Formula & Symmetry & Case & Method & Remark & E$_{form}$ [eV/atom] \\
\hline
Mg3HfNi4 & P4/mmm & - & DFT-HSE06 & doubtful: it includes the strain energy of another functional's geometry & -0.22 \\
Cd2Ge2PBiAs2 & C2 & - & DFT-PBEsol & - & 0.02 \\
Cu$_{5}$Co$_{2}$ & #12 & - & DFT-HSE06 & doubtful: it includes the strain energy of another functional's geometry & 0.07 \\
AgCu9 & P4/m & - & DFT-HSE06 & doubtful: it includes the strain energy of another functional's geometry & 0.04 \\
In$_{2}$Ir$_{3}$V & #123 & - & DFT-PBEsol & - & -0.21 \\
Pb$_{7}$MgS$_{8}$ & #12 & - & DFT-PBEsol & - & -0.64 \\
Ga$_{4}$Ni$_{3}$Sr$_{3}$ & #160 & - & DFT-PBEsol & - & -0.45 \\
Ti2NiP & P21/m & - & DFT-r2SCAN & - & -0.95 \\
In$_{2}$ScN$_{3}$ & #164 & - & DFT-r2SCAN & - & -0.67 \\
MnSbTe & #156 & 2D sheet, layer count 1 & r²SCAN+rVV10 & - & -0.03 \\
AlSrBa$_{2}$O & #123 & - & DFT-HSE06 & - & -1.11 \\
Ge$_{2}$Bi$_{2}$Se$_{5}$ & #164 & - & DFT (LDA) & doubtful: it includes the strain energy of another functional's geometry & -0.29 \\
GaSnF$_{5}$ & #15 & - & DFT-HSE06 & doubtful: it includes the strain energy of another functional's geometry & -2.55 \\
AuRa$_{2}$O$_{3}$ & #71 & - & BEEF-vdW & doubtful: it includes the strain energy of another functional's geometry & -1.80 \\
RuTa$_{5}$ & #123 & - & DFT-HSE06 & doubtful: it includes the strain energy of another functional's geometry & -0.27 \\
SnZnCs$_{2}$TeSe$_{3}$ & #8 & - & WC & doubtful: it includes the strain energy of another functional's geometry & -0.76 \\